DFT results

Crystal & System & Functional & Result \\
\hline
second transition state in the aqueous cleavage of the Si-Si bond of SiH2(OH)-SiH2CH3 (a cluster model of carbon-doped silicon) by HF2⁻ & 3 further explicit waters, etchant at 1 mol/L, associative path; at this point: Si-Si breaks and 2 H transfers & ωB97M-V/SMD//B3LYP-D4 & bond order (Wiberg) of the Si–Si linkage to the departing fragment 0.25; net atomic charge of the silicon centre from intrinsic atomic orbitals 1.35 e; leaving Si atom charge (IAO) 0.05 e \\
intermediate in the aqueous cleavage of the Si-Si bond of Si(SiH3)F2-SiH3 (a cluster model of silicon) by HF & 3 further explicit waters, etchant at 1 mol/L, associative path; at this point: adduct & ωB97M-V/SMD//B3LYP-D4 & bond order (Wiberg) of the Si–Si linkage to the departing fragment 0.93; net atomic charge of the silicon centre from intrinsic atomic orbitals 1.20 e; leaving Si atom charge (IAO) 0.33 e \\
the first transition state in the aqueous oxidation of the Si-Si bond of Si(SiH3)2(OH)-SiH3 (a cluster model of silicon) by ClO⁻ & 3 further explicit waters, etchant at 1 mol/L, multistep oxidation; at this point: Si-O forms & ωB97M-V/SMD//B3LYP-D4 & bond order (Wiberg) of the Si–Si linkage to the departing fragment 0.94; net atomic charge of the silicon centre from intrinsic atomic orbitals 0.49 e; leaving Si atom charge (IAO) 0.40 e \\
the first transition state in the aqueous cleavage of the Si-Si bond of Si(SiH3)F2-SiH3 (a cluster model of silicon) by HF with HCl & 3 further explicit waters, etchant at 1 mol/L, its parts already together, associative path; at this point: Si-F forms and H transfer & ωB97M-V/SMD//B3LYP-D4 & bond order (Wiberg) of the Si–Si linkage to the departing fragment 0.94; net atomic charge of the silicon centre from intrinsic atomic orbitals 1.15 e; leaving Si atom charge (IAO) 0.37 e; bond order (Wiberg) of the nascent Si–F bond 0.15 \\